Formula, System, Functional, Si-O separation at the saddle point (bond formed in the reaction) [angstrom], O-H separation at the saddle point (bond formed in the reaction) [angstrom], "r(O-H) at the TS, bond broken [angstrom]", "r(Si-O) at the TS, bond broken [angstrom]", ν_imag of the transition state (lower bound) [cm-1]
SiO2(101) (α-cristobalite) with a surface hydroxyl density of 4.9 nm⁻² in the form of single silanols, "etch step (*O)2SiF2 + H2O(g) → (*O)SiF2(OH) + *OH (H2O breaking the Si-O back bond; once the site has reacted with 1 HF), periodic surface cell, 1.63 nm² in area", r2SCAN+rVV10, 1.74, 1.24, 1.19, 1.88, 1050